First-principles data

Calculations on aqueous-phase [Mn(OH)$_2$(H$_2$O)$_4$]+ (octahedral environment, total spin 2) with ωB97M-V/SMD//B3LYP-D4 with no outer waters yield a Mn partial atomic charge (IAO) of 1.69 e, a mean IAO charge of the hydroxo ligands of -0.58 e, a mean IAO partial charge on the H₂O ligands of 0.12 e, a maximum hydrogen IAO charge of 0.437 e and a spin population on Mn of 3.85.